First-principles data

Fm-3m Au(111)/R-3m RbLaS₂(0001) by r2SCAN+rVV10 => shortest interfacial contact distance 3.41 Å, interfacial dipole shift 2.80 eV
P4mm BaTiO3(100) on P4mm PbTiO3(100) by r2SCAN+rVV10 with HSE06 band edges => valence-band edge of BaTiO₃ above that of PbTiO₃ -0.941 eV, conduction-band edge of BaTiO₃ above that of PbTiO₃ -0.514 eV